With r²SCAN+rVV10//rev-vdW-DF2, we obtain for the reaction CH2NH2* → CHNH2* + H* on Si-terminated C54-TiSi2(111) (remark: not checked against measurements) a reaction energy for separately adsorbed reactants and products of 0.31 eV.
With optB88-vdW//r²SCAN+rVV10, we obtain for the reaction Ru(tmm)(CO)3 → Ru(tmm)(CO)2* + CO (Ru(tmm)(CO)3 = tricarbonyl(trimethylenemethane)ruthenium) on amorphous Al2O3 with 7.2 OH per nm² (1.11 nm² cell) (remark: not checked against measurements; one patch of a glass that a learned potential made; the slab has a lower form) an adsorbed-product state energy with respect to the isolated reactants of 0.09 eV, a reaction energy from the separated reactants to the separated products of 0.46 eV and a desorption energy E_des of the gas-phase product of 0.37 eV.
With RPBE//r²SCAN+rVV10, we obtain for the reaction EtSH → SEt* + H* (by S-H scission; EtSH = ethanethiol) on clean Mo(110) (1.12 nm² periodic slab model) (remark: not checked against measurements) an adsorbed-product state energy with respect to the isolated reactants of -2.41 eV.
With rev-vdW-DF2, we obtain for H₂* → 2 H* on H-precovered Ru(0001) (13.8 H/nm²) (periodic surface cell of 1.02 square nanometres) (remark: not checked against measurements) a reaction energy for separately adsorbed reactants and products of -0.77 eV.
Calculations on the reaction Ta-O + HF → Ta-F + H-O of one molecule with one Ta-O bond in amorphous Ta2O5 (at one 1.84 Å bond picked as typical, with the attacked Ta bonded to 6 O, and the leaving O to 2 Ta at an angle of 145° to the bond) with r²SCAN on r²SCAN+rVV10 geometries (remark: the same calculation in r2SCAN+rVV10 missed its lab check on reaction energies; a learned potential made the glass; other bonds change too; the search is unsure in glasses with a metal; the attacked bond doesn't fully break) yield an overall reaction energy from the free gas molecule and guest-free glass to the product (negative if downhill) of 0.15 eV.
With rev-vdW-DF2, we obtain for the Langmuir–Hinshelwood step RuCl₃(ad) + Al(CH₃CH(CH₂)CH₃)3Cl(ad) → Ru(CH₃CH(CH₂)CH₃)Cl₃(ad) + Al(CH₃CH(CH₂)CH₃)2Cl(ad) on Al-terminated RuAl(100) (remark: this method puts whole depositions too far uphill; a bond is so stretched that an adsorbate may be little more than its pieces) a reaction energy for separately adsorbed reactants and products of -0.80 eV.
Calculations on the Rh(CH₂CHCH₂)* + O* → Rh(CH₂CHCH)* + OH* step on the (111) surface of Rh with r²SCAN+rVV10//rev-vdW-DF2 (remark: this method puts whole depositions too far uphill; the slab's lower magnetic state isn't used) yield a reaction energy for separately adsorbed reactants and products of -0.08 eV.
Calculations on Al(N(CH₃)₂)2(acac)* → Al(N(CH₃)₂)(acac)* + N(CH₃)₂* on the Al/Rh-terminated RhAl(110) surface (acac: acetylacetonate) with RPBE//rev-vdW-DF2 (remark: this method puts whole depositions too far uphill) yield a reaction energy for separately adsorbed reactants and products of -1.15 eV.
With optB88-vdW//r²SCAN+rVV10, we obtain for the reaction O-H* + HfCpCl3 → O-Hf(C5H5)Cl2* + HCl (HfCpCl3 = trichloro(cyclopentadienyl)hafnium) at a full inhibitor layer of acetic acid (bound by AcOH + OH* → C2H3O2* + H2O; 3.4 per nm²) on amorphous SiO2 with 4.1 OH per nm² (1.45 nm² cell) (remark: not checked against measurements; one patch of a glass that a learned potential made; the separated products may be too high; the slab has a lower form) a reaction energy from the separated reactants to the separated products of 0.16 eV.
Calculations on the etch step Cl(g) → Cl (on the site's own Si), with the surface's Si-Si (the named bond) parted (the first reaction of Cl• near the Si-Si back bond of (*Si)2SiCl2; once the site has reacted with 1 HCl) on Si(111):H with one H per top Si (in-plane supercell area: 1.15 nm2) with RPBE//r²SCAN+rVV10 (remark: not checked against measurements; the path was followed in a higher electronic state; without the halogen atom's spin-orbit coupling) yield a reaction energy ΔE_r from the isolated reactants to the product of -1.41 eV.
Calculations on the reaction Ru(EtCp)2 → C14H17Ru* + H* (by C-H scission; Ru(EtCp)2 = bis(ethylcyclopentadienyl)ruthenium) at a full inhibitor layer of pyrrole (bound by pyrrole → C4H4N* + ½ H2; 4.0 per nm²) on bare Cu(111) (1.48 nm² cell) with r²SCAN+rVV10 (remark: not checked against measurements; a product has no bond to the surface, and might desorb) yield an adsorbed-product state energy with respect to the isolated reactants of 0.18 eV.
Calculations on the reaction SiN(C(CH3)(NCH3))(CH3)* → Me-amd* + Si* on Ni/Si-terminated NiSi(111) (Me-amd: N,N'-dimethylacetamidinate) with optB88-vdW//rev-vdW-DF2 (remark: not checked against measurements) yield a reaction energy for separately adsorbed reactants and products of -0.32 eV.
Calculations on the reaction CH₃C* → CH₃* + C* on Al-terminated θ-CuAl₂(001) with RPBE//rev-vdW-DF2 (remark: not checked against measurements) yield a reaction energy for separately adsorbed reactants and products of 0.55 eV.
With rev-vdW-DF2//r²SCAN+rVV10, we obtain for the etch step (*N)2SiF2 + CH2F2(g) → (*N)SiF3 + *N(CH2F) (CH2F2 breaking the Si-N back bond; once the site has reacted with 1 HF; the site also has a dative bond to *NH2) on NH₂/NH-terminated β-Si₃N₄(0001) (6.0 and 6.0 nm⁻², respectively) (in-plane supercell area: 1.50 nm2) (remark: not checked against measurements; other bonds change too) an E_rxn at the lowest-energy site found, separated reactants → product of -0.27 eV.
With RPBE//rev-vdW-DF2, we obtain for Mo(HCl)(NH₂)Cl₃_ads → Mo(NH₂)Cl₃_ads + HCl_ads on Mo₂N(001) (β phase, Mo/N surface termination) (remark: this method puts whole depositions too far uphill) a reaction energy for separately adsorbed reactants and products of 0.02 eV.
Calculations on the SiH₄* + Cl* → SiH₃* + HCl* step on the (110) surface of W with RPBE//rev-vdW-DF2 (remark: not checked against measurements) yield a reaction energy for separately adsorbed reactants and products of 1.82 eV.
Calculations on the Langmuir–Hinshelwood step IrCl(CO)₃* + AlH₂* → Ir(CO)₃* + AlH₂Cl* on Ir(111) with RPBE//rev-vdW-DF2 (remark: this method puts whole depositions too far uphill; a bond is so stretched that an adsorbate may be little more than its pieces) yield a reaction energy for separately adsorbed reactants and products of -1.77 eV.
Calculations on C₂H₄* → 2 CH₂* on N/Ti-terminated TiN(100) with rev-vdW-DF2 (remark: not checked against measurements) yield a reaction energy for separately adsorbed reactants and products of 1.89 eV.
Calculations on the reaction Pt(CH3)(cod)* → Pt(CH3)* + cod* on Si-terminated PtSi(011) (axes b < a < c) (cod: 1,5-cyclooctadiene) with RPBE//rev-vdW-DF2 (remark: this method puts whole depositions too far uphill) yield a reaction energy for separately adsorbed reactants and products of -1.05 eV.
Calculations on the elementary step CH₂CH* + * → CH₂C* + H* on Co(0001) with r²SCAN+rVV10//rev-vdW-DF2 (remark: not checked against measurements) yield a reaction energy for separately adsorbed reactants and products of -0.21 eV.